Calculated properties

TiAlCu₃ (space group R3m) was studied in GAM (remark: doubtful: it includes the strain energy of another functional's geometry), where its excess enthalpy over a mechanical mixture of I4/m TiCu₄ and I4/m TiAl₄ equals -43.06 meV per atom.